Formula, Space group, System, Method, Remark, Result
monoclinic HfO₂, "P2₁/c, monoclinic", "Rh interstitial, net spin 1 μB at charge 0 and 0 μB at charge -1", DD-r2SCAN, one charge is never the lowest (negative U); a lower electronic state was found; the host also self-traps holes; such values missed their lab check, "vertical luminescence energy for valence-band hole capture, initial defect charge -1 3.36 eV"
beta-Si₃N₄, -, "C interstitial, net spin 2 μB at charge 0 and 1 μB at charge -1", DD-r2SCAN, such values missed their lab check, "vertical emission energy for radiative capture of an electron by the defect in charge state 0 2.47 eV; optical ionization energy (vertical) for electron detrapping from charge -1 5.52 eV; vertical luminescence energy for valence-band hole capture, initial defect charge -1 1.43 eV; optical ionization energy (vertical) for hole detrapping from charge 0 4.48 eV"
zinc-blende InP, F-43m, "vacancy of In, net spin 1 μB at charge 0 and 2 μB at charge -1, in a metastable form at charge 0", r²SCAN, the same atoms are lower as another defect; may be a broken-symmetry spin state; the spin is unsure; such energies were too low in their lab check, vertical emission energy for radiative capture of an electron by the defect in charge state 0 0.73 eV; optical ionization energy (vertical) for hole detrapping from charge 0 0.30 eV
4H-SiC, "P6₃mc, hexagonal", "Ta interstitial, net spin 1 μB at charge 0 and 0 μB at charge -1", HISS, such values missed their lab check, "vertical emission energy for radiative capture of an electron by the defect in charge state 0 0.06 eV; optical ionization energy (vertical) for electron detrapping from charge -1 0.94 eV; vertical luminescence energy for valence-band hole capture, initial defect charge -1 2.74 eV; optical ionization energy (vertical) for hole detrapping from charge 0 3.62 eV"
β-Ga₂O₃, -, "oxygen divacancy, on the O site with 3 Ga neighbours at a mean 1.87 Å and the O site with 3 Ga neighbours at a mean 1.87 Å, net spin 1 μB at charge +1 and 0 μB at charge 0, in a metastable form at charge +1", HISS, one charge is never the lowest (negative U); the host also self-traps holes; such values missed their lab check, "vertical luminescence energy for valence-band hole capture, initial defect charge 0 1.21 eV; optical ionization energy (vertical) for hole detrapping from charge +1 4.19 eV"
wurtzite ZnO, "P6₃mc, hexagonal", "N-for-O substitution, net spin 2 μB at charge +1 and 1 μB at charge 0", HISS, one charge is never the lowest (negative U); such values missed their lab check, vertical emission energy for radiative capture of an electron by the defect in charge state +1 1.36 eV; optical ionization energy (vertical) for electron detrapping from charge 0 3.45 eV; optical ionization energy (vertical) for hole detrapping from charge +1 2.10 eV
diamond cubic Si, -, "Al–vacancy pair, net spin 2 μB at charge -1 and 1 μB at charge -2", HSE, the spin is unsure; it has rearranged away from the named sites; such energies were too low in their lab check, "vertical emission energy for radiative capture of an electron by the defect in charge state -1 0.13 eV; optical ionization energy (vertical) for electron detrapping from charge -2 0.31 eV; vertical luminescence energy for valence-band hole capture, initial defect charge -2 0.83 eV; optical ionization energy (vertical) for hole detrapping from charge -1 1.01 eV"
hafnon (HfSiO₄), -, "missing Hf atom, net spin 0 μB at charge 0 and 1 μB at charge -1", HISS, a lower electronic state was found; one charge is never the lowest (negative U); such values missed their lab check, vertical emission energy for radiative capture of an electron by the defect in charge state 0 0.42 eV; optical ionization energy (vertical) for hole detrapping from charge 0 7.78 eV